Simulation summary

compound & symmetry & case & method & remark & result \\
\hline
GeSiZr & C2/c & at the lattice parameters of TiGeSi & DFT-PBEsol & - & ⟨d$_{NN}$⟩ 2.557 angstrom; average distance from the Zr site to its 10 nearest neighbors 2.717 angstrom \\
Sn2PtS4Se2 & - & sheet, +0.8% biaxial strain in its plane & DFT-PBE & - & ⟨d$_{NN}$⟩ 2.508 angstrom; separation of the outermost nuclei along the surface normal 2.992 angstrom; shortest Se nearest-neighbour distance 2.536 angstrom; longest center-to-vertex distance in the Se coordination polyhedron 2.727 angstrom \\
orthorhombic Ba2SiO4 & Pnma & +1.5% biaxial strain in the (010) plane, other dimensions held & DFT-PBEsol & - & ⟨d$_{NN}$⟩ 1.935 angstrom; shortest Ba nearest-neighbour distance 2.622 angstrom; longest center-to-vertex distance in the Ba coordination polyhedron 2.881 angstrom \\
MoNb$_2$O$_6$ & P4$_2$/mnm & ε = -2.25% along [001], all other strain components zero & DFT-r2SCAN & - & ⟨d$_{NN}$⟩ 2.003 angstrom; shortest Mo nearest-neighbour distance 2.042 angstrom; longest center-to-vertex distance in the Mo coordination polyhedron 2.082 angstrom \\
Al$_8$CuIr$_2$Pt & C222 & ε = +2.4% along [001], all other strain components zero & DFT-PBEsol & - & ⟨d$_{NN}$⟩ 2.600 angstrom; shortest Pt nearest-neighbour distance 2.596 angstrom; longest center-to-vertex distance in the Pt coordination polyhedron 2.622 angstrom \\
β-Si3N4 & P63/m & +4.5% shear strain between [1-100] and [11-20] & DFT-PBE & - & ⟨d$_{NN}$⟩ 1.742 angstrom; shortest N nearest-neighbour distance 1.736 angstrom; longest center-to-vertex distance in the N coordination polyhedron 1.757 angstrom \\
Mg5In & P-62m & +1.5% uniaxial strain along [0001], other dimensions held & DFT-PBE & - & ⟨d$_{NN}$⟩ 3.204 angstrom; shortest In nearest-neighbour distance 3.206 angstrom; longest center-to-vertex distance in the In coordination polyhedron 3.208 angstrom \\
In2GaAlAs4 & Pmm2 & +1.5% biaxial strain in the (100) plane, other dimensions held & DFT-PBE & - & ⟨d$_{NN}$⟩ 2.587 angstrom; shortest In nearest-neighbour distance 2.671 angstrom; longest center-to-vertex distance in the In coordination polyhedron 2.683 angstrom \\
HgO & P3$_2$21 & - & PBE+D3(BJ) & doubtful & ⟨d$_{NN}$⟩ 2.044 angstrom \\
MgZnW2O8 & P2 & +2.4% uniaxial strain along [001], other dimensions held & DFT-PBEsol & - & ⟨d$_{NN}$⟩ 1.890 angstrom; shortest Zn nearest-neighbour distance 2.041 angstrom; longest center-to-vertex distance in the Zn coordination polyhedron 2.194 angstrom \\
ordered Ge$_{1.5}$Si$_{1.5}$N$_4$ & C2 & (001)-plane biaxial strain: +3%, cell clamped out of plane & DFT-PBEsol & - & ⟨d$_{NN}$⟩ 1.792 angstrom; shortest Si nearest-neighbour distance 1.750 angstrom; longest center-to-vertex distance in the Si coordination polyhedron 1.803 angstrom \\
GeN$_4$Sn$_2$ & P2$_1$/m & [100], [010] shear strain component = +3.6% & DFT-PBEsol & - & ⟨d$_{NN}$⟩ 1.923 angstrom; shortest N nearest-neighbour distance 1.834 angstrom; longest center-to-vertex distance in the N coordination polyhedron 2.062 angstrom \\
MgScGaO4 & R3m & +1% uniaxial strain along [0001], other dimensions held & DFT-PBEsol & - & ⟨d$_{NN}$⟩ 1.978 angstrom; shortest O nearest-neighbour distance 1.906 angstrom; longest center-to-vertex distance in the O coordination polyhedron 2.159 angstrom \\
AlGeHf$_3$Zr$_3$ & R-3 & at the lattice parameters of Hf$_3$Zr$_3$AlSn & DFT-r2SCAN & - & ⟨d$_{NN}$⟩ 2.841 angstrom; average distance from the Ge site to its 12 nearest neighbors 3.106 angstrom \\
CdO$_2$Sn & Cm & at the lattice parameters of SnZnO$_2$ & PBE+D3(BJ) & - & ⟨d$_{NN}$⟩ 2.080 angstrom; average distance from the Cd site to its 4 nearest neighbors 2.213 angstrom \\
GeMo$_2$SnTe$_6$ & R3 & (0001)-plane biaxial strain: -1.5%, cell clamped out of plane & rev-vdW-DF2 & - & ⟨d$_{NN}$⟩ 2.748 angstrom; shortest Sn nearest-neighbour distance 3.001 angstrom; longest center-to-vertex distance in the Sn coordination polyhedron 3.690 angstrom \\
ordered W$_{0.5}$Mo$_{0.5}$S$_2$ & - & two-dimensional (2D) nanosheet, biaxially strained in plane by +2.25% & DFT-PBEsol & - & ⟨d$_{NN}$⟩ 2.408 angstrom; separation of the outermost nuclei along the surface normal 3.079 angstrom; shortest S nearest-neighbour distance 2.405 angstrom; longest center-to-vertex distance in the S coordination polyhedron 2.417 angstrom \\
ordered W$_{0.5}$Mo$_{0.5}$ & Cmmm & (100)-plane biaxial strain: +2.4%, cell clamped out of plane & DFT-PBEsol & - & ⟨d$_{NN}$⟩ 2.766 angstrom; shortest Mo nearest-neighbour distance 2.766 angstrom; longest center-to-vertex distance in the Mo coordination polyhedron 2.767 angstrom \\
Ba$_2$Sb & I4/mmm & [110], [001] shear strain component = +3.6% & DFT-PBE & - & ⟨d$_{NN}$⟩ 3.579 angstrom; shortest Sb nearest-neighbour distance 3.544 angstrom; longest center-to-vertex distance in the Sb coordination polyhedron 3.914 angstrom \\
AlGa$_2$O$_6$Sc & R3 & ε = +2.4% along [0001], all other strain components zero & DFT-PBEsol & - & ⟨d$_{NN}$⟩ 1.935 angstrom; shortest Sc nearest-neighbour distance 2.038 angstrom; longest center-to-vertex distance in the Sc coordination polyhedron 2.190 angstrom \\
ordered HgS$_{0.5}$Se$_{0.5}$ & P3m1 & at the lattice parameters of Cd$_2$SSe & DFT-r2SCAN & - & ⟨d$_{NN}$⟩ 2.576 angstrom; average distance from the Hg site to its 4 nearest neighbors 2.604 angstrom \\
FeS & - & two-dimensional (2D) nanosheet & DFT-PBEsol & doubtful: the cells may be in different spin or electronic states, so their differences needn't come from the stated change & ⟨d$_{NN}$⟩ 2.147 angstrom; separation of the outermost nuclei along the surface normal 2.425 angstrom; a 3.542 angstrom; average distance from the S site to its 4 nearest neighbors 2.147 angstrom \\
Au$_4$CeSi$_2$ & Cmmm & (100)-plane biaxial strain: +3%, cell clamped out of plane & DFT-PBE & - & ⟨d$_{NN}$⟩ 2.625 angstrom; shortest Si nearest-neighbour distance 2.415 angstrom; longest center-to-vertex distance in the Si coordination polyhedron 2.580 angstrom \\
GeSe & - & two-dimensional (2D) nanosheet, biaxially strained in plane by +3% & DFT-PBEsol & - & ⟨d$_{NN}$⟩ 2.497 angstrom; separation of the outermost nuclei along the surface normal 2.582 angstrom; shortest Se nearest-neighbour distance 2.497 angstrom; longest center-to-vertex distance in the Se coordination polyhedron 2.684 angstrom \\
Ge$_2$O$_8$SiSn & Immm & (010)-plane biaxial strain: -2.4%, cell clamped out of plane & DFT-PBEsol & - & ⟨d$_{NN}$⟩ 1.822 angstrom; shortest Sn nearest-neighbour distance 1.951 angstrom; longest center-to-vertex distance in the Sn coordination polyhedron 2.003 angstrom \\
W3TaS7Se & P3m1 & on the lattice of W3VS7Se & PBE+D3(BJ) & - & ⟨d$_{NN}$⟩ 2.424 angstrom; average distance from the Ta site to its 6 nearest neighbors 2.438 angstrom \\
Al$_4$CuNi & P4/mmm & at the lattice parameters of AgCuAl$_4$ & DFT-PBE & - & ⟨d$_{NN}$⟩ 2.558 angstrom; average distance from the Ni site to its 8 nearest neighbors 2.538 angstrom \\
Ga5Al5C6N2 & P3m1 & +1.8% shear strain between [11-20] and [1-100] & DFT-PBEsol & - & ⟨d$_{NN}$⟩ 1.944 angstrom; shortest C nearest-neighbour distance 1.889 angstrom; longest center-to-vertex distance in the C coordination polyhedron 2.250 angstrom \\
C$_2$Pb$_5$Si & P3m1 & (0001)-plane biaxial strain: +1.5%, cell clamped out of plane & DFT-PBEsol & - & ⟨d$_{NN}$⟩ 2.510 angstrom; shortest C nearest-neighbour distance 1.438 angstrom; longest center-to-vertex distance in the C coordination polyhedron 1.438 angstrom \\
TiSiC2 & R3m & on the lattice of TaSiC2 & DFT-PBEsol & - & ⟨d$_{NN}$⟩ 1.962 angstrom; average distance from the Ti site to its 4 nearest neighbors 2.048 angstrom \\
GeSeSn$_2$Te$_2$ & P-3m1 & [0001], [1-100] shear strain component = +2.4% & DFT-PBE & - & ⟨d$_{NN}$⟩ 2.997 angstrom; shortest Te nearest-neighbour distance 2.997 angstrom; longest center-to-vertex distance in the Te coordination polyhedron 3.196 angstrom \\
TiRuWN3 & Pm & on the lattice of TiTaWN3 & DFT-r2SCAN & - & ⟨d$_{NN}$⟩ 2.060 angstrom; average distance from the Ru site to its 6 nearest neighbors 2.300 angstrom \\